Task: estimate the GGA-PBEsol result for orthorhombic Na2GeO3 in Cmc2_1 (at a pressure of 15 GPa).
Answer: electron effective mass 0.42 m_e